Computed values

| Crystal | Case | Theory | Remark | Binding energy of the Rh 3d5/2 photoemission line (zero at the Fermi level, calibrated using one measured line) [eV] | Rh 3d5/2 binding energy shift relative to the substrate peak [eV] | Rh 3d5/2 core-level shift excluding final-state screening, relative to the same line of the substrate [eV] | Core-hole screening contribution to the Rh 3d5/2 BE shift relative to the substrate signal [eV] |
|---|---|---|---|---|---|---|---|
| bare Rh(111) | surface Rh atom (bonded to H and 9 Rh, and to S of the adsorbate; 0.1 Å above the adsorbate-free surface's top heavy atom) beside reacted BuSH (split into C4H9S (on Rh) and H (on Rh)), coverage 1.01 per nm² | r2SCAN ΔSCF on r2SCAN+rVV10 geometries | its lab check passed, but had no case like this; other products may be lower | 307.13 | -0.09 | -0.29 | 0.20 |